Calculated properties

surface reaction CH3C(N)NCHO(ads) + O(ads) → CH3C(N)NCO(ads) + OH(ads) on Cu(111) by harmonic transition-state theory on RPBE//rev-vdW-DF2 → 200 °C forward rate constant per site at unit coverages, log10(k/s⁻¹) -1.8, 300 °C forward rate constant per site at unit coverages, log10(k/s⁻¹) 0.8, 400 °C forward rate constant per site at unit coverages, log10(k/s⁻¹) 2.7, log10 of the reverse rate constant in s⁻¹ at 300 °C, per site at unit coverages -4.8
InGaZnO4 (amorphous, 6.9 surface OH per nm²), C atom (in CO2; bonded to 2 O, and to O of the surface) of reacted CO2 (turned into CHO3 (with OH from the slab, on In and Zn)), θ = 0.86 nm⁻² by r2SCAN on r2SCAN+rVV10 geometries (remark: one small patch, and a learned potential made the glass; the surface is metastable, as it has a lower form; other products may be lower; less sure, as electrons probably drifted into a level that the hole pulls down) → final-state Bader charge of C, including the core-hole charge 0.99 e, gain in QTAIM electron population of the adsorbate due to the core hole (exaggerates the charge transfer) 0.94
silicon (100)-(2×1) surface with one NH2 group and one hydrogen atom per dimer and the groups lined up on one side of the row, band of the rock of CH3 bonded to Si (the 3rd highest in wavenumber of 3 such; 2 modes per cell) at the reacting site after the step N-H* + SiMe3(NMe2) → N-SiMe3* + HNMe2, A_cell = 1.2 nm² by r2SCAN+rVV10 (remark: the product may have lower forms) → portion of the band attributable to the stated motion 60 %
amorphous InGaZnO_x (In/Ga/Zn molar ratio 1/3/2), O atom (bonded to 1 In, 1 Ga and 1 Zn at 1.77 to 2.13 Å), sample 5, generated by quenching, no defect introduced by r2SCAN with semicore states (remark: such values missed their lab check; a learned potential made the glass) → C_Q(¹⁷O) 4.25 MHz
RuLu [Pm-3m] by DFT-r2SCAN (remark: not checked against measurements) → Fermi surface area (both spin channels included) 43.5 Å⁻², Fermi velocity averaged over the Fermi surface 7.70 ×10⁵ m/s, DOS at EF 0.763 states/(eV atom)
gas-phase DEA reaction MoHCl + e⁻ → MoCl + H⁻ by CCSD(T)//ωB97X-D3(BJ) (remark: not checked against measurements) → thermochemical onset at 0 K 1.73 eV
clean Mo(110) surface, C atom (bonded to 3 H and Si; one of 3 alike) of intact adsorbed SiMe3(NEt2), θ = 0.89 nm⁻² by r2SCAN ΔSCF on r2SCAN+rVV10 geometries (remark: not checked against measurements) → core-level C 1s binding-energy shift (relative to C bonded to 3 H and Si in gaseous SiMe3(NEt2), after adding the adsorbate-free surface's work function) -0.64 eV, initial-state part of the C 1s shift (relative to C bonded to 3 H and Si in gaseous SiMe3(NEt2), after adding the adsorbate-free surface's work function) 1.66 eV, final-state (screening) part of the C 1s shift (relative to C bonded to 3 H and Si in gaseous SiMe3(NEt2), after adding the adsorbate-free surface's work function) -2.30 eV
dissociation of adsorbed SiClF3 into SiClF2* and F* on Si-terminated CoSi2(111) by harmonic transition-state theory on optB88-vdW//rev-vdW-DF2 (remark: the same calculation in rev-vdW-DF2 missed its lab check on barriers) → log10 of the forward rate coefficient in s⁻¹ at 200 °C 0.6, log10 of the forward rate coefficient in s⁻¹ at 300 °C 2.6, log10 of the forward rate coefficient in s⁻¹ at 400 °C 4.1, log10 of the reverse rate constant in s⁻¹ at 300 °C, per site at unit coverages -0.6, log10 of the reactive sticking probability at 300 °C -10.3
α-cristobalite SiO2(101) surface with 4.9 single silanol groups per nm², N atom (in C16H41N4Nb; bonded to H, 2 C and Nb; donating an H bond to O; N-C 1.49 Å, N-Nb 2.38 Å) of reacted Nb(NtBu)(NEt2)3 (turned into C16H41N4Nb (with H2 from the slab, on O)), θ = 0.61 nm⁻² by HSE06 ΔSCF on r2SCAN+rVV10 geometries (remark: its lab check passed, but had no case like this; other products may be lower) → binding energy Eb of the nitrogen 1s level with respect to the vacuum level of the surface without adsorbates (calibrated to one measured line) 405.64 eV
a Ge dangling bond (backed by three Ge) near the interface of Al2O3 on Ge(001), 0.7 Å into the Ge from interface 1, the upper (001) face of Ge against Al2O3, total charge 0, reaction: Ge• + H2 → Ge-H + H by DFT-r2SCAN (remark: one path at one site in one model; the released atom ends up bonded, not free; only H's modes are counted; not checked against measurements) → ZPE correction to Ea,fwd with ordinary hydrogen (protium) -0.015 eV, ΔE_ZPE‡ (forward, D) -0.011 eV, zero-point shift of the backward barrier, protium -0.151 eV, zero-point vibrational energy correction to the reverse activation barrier, deuterium isotope -0.107 eV, ΔE_ZPE (reaction, H) 0.135 eV, ZPE correction to ΔE_rxn with D in place of H 0.096 eV
gas-phase dissociative ionization e⁻ + Nb(NtBu)F3 → NbF3 + NtBu⁺ (rearranged) + 2 e⁻ by ωB97M-V//ωB97X-D3(BJ) (remark: not checked against measurements; a ground state's spin is unsure) → thermochemical onset at 0 K 11.51 eV
amorphous Ta2O5 with 4.7 OH per nm², HfCl4 adsorbed on a full inhibitor layer of trimethoxy(propyl)silane (bound by Si(nPr)(OMe)3 + H* → SiC5H13O2* + CH4O; 1.6 per nm²), 1.27 nm² cell by transition-state theory on r2SCAN+rVV10 (remark: not checked against measurements; one patch of a glass that a learned potential made; the slab has a lower form; with estimated vibrations) → Arrhenius activation energy of molecular desorption at 250 °C 1.44 eV, log10 of the prefactor of molecular desorption in s⁻¹ at 250 °C 17.1, log10(k_des/s⁻¹) for molecular desorption at 150 °C -0.1, log10(k_des/s⁻¹) for molecular desorption at 250 °C 3.2, log10(k_des/s⁻¹) for molecular desorption at 350 °C 5.4
aqueous-phase [In(SO3)(H2O)5]+, pentagonal bipyramidal, singlet, ligand bound by 2 O; ligand, in any protonation state: sulfite by ωB97M-V/SMD//B3LYP-D4 with 12 explicit outer waters → intrinsic atomic orbital charge summed over the explicit outer waters 0.40 e
free-standing HfO2 slab (parent phase: monoclinic P21/c, orientation: (111), cation layers: 5), 2 O replaced by NH on each surface per 49 Å² cell by one-shot HSE06 on r2SCAN+rVV10 orbitals and geometries (remark: not checked against measurements; sensitive to the arrangement of H) → ionization potential change ΔI compared with the bare slab (bulk valence band top to vacuum level, both faces averaged) -1.03 eV
short-circuited Pt(111)/wurtzite Al0.67Sc0.33N(0001)/Pt(111) capacitor, 8 cation planes thick, ordered alloy with zigzag chains of the rarer cation, fcc Pt strained to fit the film, abrupt single-domain model, at the interface that the polarization points away from by r2SCAN+rVV10 (remark: not checked against measurements) → Al(film)–Pt(electrode) contacts per unit interface area 21.7 per nm², minimum distance between Al in the film and Pt in the electrode 3.01 Å, average Al–Pt contact length (Al in the film, Pt in the electrode) 3.05 Å
ZrSiO4 glass, reaction Zr-O + H2O → Zr-OH + H-O of one molecule with one Zr-O bond, single typical site, bond length 1.99 Å, target Zr coordination: 8 O, leaving O coordination: 1 Si and 1 Zr, angle to the bond at O: 160° by rev-vdW-DF2 on r2SCAN+rVV10 geometries (remark: barely checked against measurements; a learned potential made the glass; other bonds change too; probably about 0.2 eV too low, to judge by coupled cluster on molecules; the search is unsure in glasses with a metal; the attacked bond doesn't fully break; a higher saddle may lie on the way) → saddle-point energy (isolated molecule + pristine glass taken as zero) 1.71 eV
BPSG dielectric containing three boron and two phosphorus atoms per 14 silicon atoms (represented by Si28B6P4O75), one CH4 molecule, transition-state geometry, one cell's bottleneck, ring composition 7 Si, 1 B, 3 P, 11 O, center 2.22 Å from the nearest unperturbed host atom, shortest guest–host distance 2.15 Å (H–O) by r2SCAN+rVV10 (remark: the glass is a bond-switching model) → highest harmonic frequency of the guest (host atoms fixed) 3310 1/cm, 2nd highest harmonic normal-mode frequency of the gas species with the glass network fixed 3190 1/cm, 3rd highest guest harmonic frequency in the frozen-host approximation 3150 1/cm, 4th highest guest harmonic frequency in the frozen-host approximation 3050 1/cm, 5th highest guest harmonic frequency in the frozen-host approximation 1570 1/cm, 6th highest guest harmonic frequency in the frozen-host approximation 1530 1/cm
bcc Mo(001) / Al-terminated θ-CuAl2(001) junction, stack order bottom → top, 4:1 coincidence-lattice match, strained by at most 2.5%, twist angle 45° between consecutive crystals' close-packed rows by DFT-r2SCAN (remark: this method missed its lab check; an idealized interface; it has moments that may be an artifact) → work of adhesion between lower molybdenum and upper CuAl2 4.48 J m⁻²
clean Ru(0001) surface, reaction Hf(NO3)4 → Hf(NO3)4* (between the inhibitors) at a full inhibitor layer of (dimethylamino)trimethylsilane (bound by SiMe3(NMe2) → SiC5H14N* + ½ H2; 1.9 per nm²), surface cell area 1.57 nm², p = 10 Pa by transition-state theory on optB88-vdW//r2SCAN+rVV10 (remark: not checked against measurements; from a constrained structure, not a true saddle; other bonds change too; the adsorbed precursor is ionized, so this holds only at about one per cell; the inhibitors move aside, over an unknown barrier; the top may be a constrained point on the way into the layer; with estimated vibrations) → log10 of the net turnover frequency in s⁻¹ at 150 °C, neglecting competing reactions 4.1, log10 of the net turnover frequency in s⁻¹ at 250 °C, neglecting competing reactions 4.0, log10 of the net turnover frequency in s⁻¹ at 350 °C, neglecting competing reactions 4.0
the gas-phase dissociative ionization e⁻ + InCl3(OH2) → InCl3 + H2O⁺ + 2 e⁻ by CCSD(T)//ωB97X-D3(BJ) (remark: not checked against measurements) → thermochemical onset at 0 K 13.34 eV
α-Al2O3 [R-3c], oxygen-site carbon adjacent to the oxygen vacancy (C_O–V_O), charge -1, spin 1/2, about C1 symmetry, nucleus: Al with 5 O at 1.89 to 2.08 Å and 1 C at 1.91 Å, 5.68 Å from the atom with the most spin by DD-PBE0 on HSE06 geometries (remark: the isotropic part lacks core polarization) → isotropic hyperfine parameter a for ²⁷Al 109 MHz, ²⁷Al anisotropic hyperfine constant b (A∥ = a + 2b) 5.86 MHz
gaseous MoO2Cl(OtBu)⁻, doublet, anion of: (tert-butoxo)chlorodioxomolybdenum by ωB97X-D3(BJ) → largest ∠O–Mo–O 117 deg
amorphous InGaZnO_x (In/Ga/Zn molar ratio 1/1/4), O atom (bonded to 1 In, 1 Ga and 2 Zn; 3.86 Å from the defect) at interstitial H (charge -1; as a hydroxyl; nearest metals In at 2.5 Å, Zn at 2.7 Å, Zn at 2.7 Å, Zn at 2.7 Å and Zn at 2.7 Å) by HSE06 on r2SCAN geometries (remark: such values missed their lab check; a learned potential made the glass; metals trap two of the electrons, and in HSE06 such forms are almost never as stable as charge +1; includes a lasting rearrangement of the glass) → C_Q(¹⁷O) -3.61 MHz
F-43m GaAs host with selenium incorporated at 1.56% of the arsenic lattice positions (3.4×10²⁰ cm⁻³), periodic dopants in the neutral charge state, lattice vectors of the r2SCAN-relaxed undoped host, spin-orbit effects omitted by DFT-r2SCAN (remark: not checked against measurements) → scattering potential of the dopant for conduction electrons (product of cell volume and r.m.s. matrix element, wave vector change 0.96 Å⁻¹, 0.43 eV from the band edge) 100 eV Å³